Simulation summary

Q: What does r2SCAN0 give for C₅FeSe₅ [#15]?
A: The calculated Eg^dir is 3.281 eV.